Calculations on Hf2RuPdP2 [Cm] with PBEsol yield a mean atomic volume of 17.3 Å³ per atom.

With HSE06, we obtain for MnSeO5 [C2/c] a net magnetic moment μ of 0.43 μ_B/atom.

With r2SCAN, we obtain for Fe3Pd8 [C2/m] an electronic density of states near the Fermi level (within about 0.4 eV) of 0.632 states/eV per atom, a spin polarization around the Fermi energy of -43.96 %, a shear modulus (VRH average) of 61.33 GPa, a Hill Young's modulus E_H of 165.5 GPa, a highest spin moment of any atom of 3.548 Bohr magnetons and a Poisson's ratio (Voigt–Reuss–Hill average) of 0.349.

Calculations on La4SeS4 [C2/m] with r2SCAN yield a volumetric mass density of 4.758 g cm⁻³, a mean distance to the closest neighbouring atom of 2.895 Å, a unit-cell edge length a of 14.07 Å, a length of lattice vector b of 4.211 Å, a lattice parameter c of 10.57 Å and a cell angle beta (conventional cell) of 121.8 deg.

With r2SCAN+rVV10, we obtain for CaSnCl4 [C2/m] a shear modulus (VRH average) of 9.33 GPa, a Hill Young's modulus E_H of 24.05 GPa and a Poisson's ratio (Voigt–Reuss–Hill average) of 0.288.

Calculations on SrTlO6I [P312] with MACE-MPA-0 (machine-learned potential) yield a bulk modulus K of 69 GPa.

With HSE06, we obtain for Ru5Pt4Mn [P4/mmm] (on the lattice of Fe5Pt4Mn) an electronic density of states near the Fermi level (within about 0.2 eV) of 0.932 states/eV per atom.

With rMS-RPBEl, we obtain for BaSrRu2O6 [P63/mmc] (at 6 gigapascals) an electronic density of states near the Fermi level (within about 0.4 eV) of 0.552 states/eV per atom.

Calculations on SrHOF [P63mc] with ωB97X yield a calculated lowest direct band-gap energy E_dir of 11.39 eV.

With LDA, we obtain for RhPd4Zn5 [P4/mmm] (uniaxial strain ε = +3% along [001]) an electronic density of states near the Fermi level (within about 0.2 eV) of 0.357 states/eV per atom.

Calculations on CaNb2Se6 [C2/m] with PBEsol yield a harmonic mean of the directional hole effective masses of 0.283 m0, a shear modulus (VRH average) of 11.26 GPa, a Hill Young's modulus E_H of 30.41 GPa, a Poisson's ratio (Voigt–Reuss–Hill average) of 0.350 and a v_L (polycrystal) of 3.193 km s⁻¹.

Calculations on CBrN [R3m] with HSE06+BSE yield a binding energy E_b of the lowest-energy direct exciton of 2.873 eV, an excitation energy of the lowest-lying bright excitonic state of 4.140 eV and a refractive index at 589 nm including excitonic effects of 1.794.

Calculations on SiNH6F [R3m] (at 0.5 GPa) with HSE06+D3 yield a mean atomic volume of 9.9 Å³ per atom.

Calculations on Ca3Sb2P [P-62m] with r2SCAN yield a volumetric mass density of 3.672 g cm⁻³, a mean distance to the closest neighbouring atom of 2.875 Å, a unit-cell edge length a of 8.168 Å, a lattice parameter c of 6.178 Å and an average distance from the Ca site to its 6 nearest neighbors of 3.144 Å.

Calculations on In3GaTeS3 [Pm] (+1% (001) biaxial strain) with vdW-DF-cx yield a calculated lowest direct band-gap energy E_dir of 1.347 eV.

With r2SCAN+D3(BJ), we obtain for C4H5N3O2 [P1] (uniaxial strain ε = +1.5% along [100]) (remark: doubtful) a conduction-band effective mass of 2.62 m0.